DFT results

formula; space group; method; average distance between N and its 4 nearest neighbours [Å]; average distance between Sb and its 4 nearest neighbours [Å]
Al₄Sb₃N; Cm; r2SCAN meta-GGA; 2.087; 2.652